Simulation summary

At the r2SCAN level, a-Ta2O5–HfO2 (88.7 mol% Ta2O5, 11.3 mol% HfO2) (remark: a learned potential made the glass) shows a static dielectric constant of 20.155.